Simulation summary

Within HSE06 hybrid DFT, the magnesium cadmium zinc telluride Mg2CdZnTe4 (Cm, No. 8) (-1.5% uniaxial deformation along [001]) is found to have a maximum first-shell bond length around tellurium of 2.838 Å.

CsBiSSe (R3m, No. 160) ((0001) in-plane biaxial strain of -0.8%) was studied in HSE06 hybrid DFT, where its calculated direct band gap equals 2.265 eV, its E(ε) − E(0) equals 0.884 meV per atom and its average in-plane stress (tensile positive) equals -0.555 GPa.

the magnesium iridium oxide Mg2IrO4 (P2/m, No. 10) was studied in SevenNet-0 (machine-learned potential), where its minimum optical phonon frequency ω_min at the Γ point (imaginary modes negative) equals 116.8 cm-1.

CdSnAsSb (Cc, No. 9) (-2% uniaxial deformation along [001]) was studied in DFT-LDA, where its calculated E_g equals 0.0 eV.

Within TM, BeAs2 (C2/c) is found to have a volume of 19 Å^3/atom.

the rubidium silver bismuth bromide Rb2AgBiBr6 (Fm-3m, No. 225) (ε = +2% along [111], all other strain components zero) was studied in PET-OMat-S (machine-learned potential), where its E(ε) − E(0) equals 1.291 meV per atom and its uniaxial stress (+ tensile, − compressive) equals 0.554 GPa.

Within HSE06 hybrid DFT, the Sr-Ni-Ag compound Sr2NiAg (P6_3/mmc, No. 194) is found to have a density of electronic states g(E) within roughly 0.2 eV on either side of the Fermi level of 0.638 states/eV per atom.

Hf2TiS2Se4 (P3m1, No. 156) was studied in r2SCAN+D3(BJ), where its ΔH_f equals -1.6 eV atom⁻¹.

H4MnSb3NS6 (R3, No. 146) was studied in r2SCAN meta-GGA, where its volume equals 20 Å^3/atom.

Within DFT (PBEsol), the niobium selenide Nb5Se4 (I4/m, No. 87) (-1.5% uniaxial deformation along [100]) is found to have a density of electronic states g(E) within roughly 0.2 eV on either side of the Fermi level of 0.540 states/eV per atom, an E(ε) − E(0) of 1.219 meV per atom and a uniaxial stress (+ tensile, − compressive) of -1.403 GPa.

Within DFT (PBEsol), SrPb2SnTe3S (Pm) (+1% uniaxial strain along [100]) is found to have an E(ε) − E(0) of 0.333 meV per atom and a uniaxial stress (+ tensile, − compressive) of 0.341 GPa.

MgSnB4 (P6/mmm) was studied in mBEEF, where its calculated E_g equals 0.0 eV.

In4AlPAs4 (Cm, No. 8) ((001) in-plane biaxial strain of +1%) was studied in r2SCAN meta-GGA, where its volume equals 27 Å^3/atom.

Within DFT (PBEsol), HfZr7C4P (R3m, No. 160) is found to have a ΔH_f of -0.9 eV atom⁻¹.

Pb3Zn2S2Te3 (Imm2, No. 44) was studied in PBEsol+SOC, where its calculated E_g equals 0.0 eV.

Within DFT (PBEsol), Li4Sr4As3P (Pm, No. 6) (external pressure of 3 GPa) is found to have an electron effective mass of 0.54 m0.

Within HSE06 hybrid DFT, the scandium hafnium zirconium nitride Sc2Hf5ZrN8 (I4/mmm, No. 139) (external pressure of 6 GPa) is found to have a calculated E_g of 0.0 eV.

C5H8Te3 (C2/c, No. 15) was studied in r2SCAN+D3(BJ), where its electron effective mass equals 0.93 m0.

Within HSE06 hybrid DFT, Y3PdIn5 (P-62m) (-1.5% uniaxial strain along [1-100]) is found to have a density of electronic states g(E) within roughly 0.2 eV on either side of the Fermi level of 0.242 states/eV per atom, an E(ε) − E(0) of 1.822 meV per atom and a uniaxial stress (+ tensile, − compressive) of -1.682 GPa.

Within HSE06 hybrid DFT, the Pt-Fe-Ni compound PtFe4Ni3 (C2, No. 5) (+1.5% uniaxial deformation along [100]) is found to have a calculated E_g of 0.0 eV.

Cd4Mg6TeS3Se6 (Pm, No. 6) was studied in r2SCAN meta-GGA, where its m_h* (harmonic average over directions) equals 0.628 m0.

CrRu2Ir6 (C2/m) was studied in HSE06 hybrid DFT, where its calculated E_g equals 0.0 eV.

Within DFT (PBEsol), Ag3NbSeTe3 (R3m, No. 160) is found to have a second-order elastic constant C13 of 18.53 GPa, a second-order elastic constant C33 of 39.69 GPa, a second-order elastic constant C44 of 15.55 GPa, a VRH Poisson's ratio of 0.285, a polycrystalline longitudinal elastic wave velocity v_l of 2.615 km s⁻¹ and an isotropic aggregate V_S of 1.435 km s⁻¹.

Within rVV10, Mo4Se2TeS5 (Cm) is found to have a ΔH_f of -0.6 eV atom⁻¹.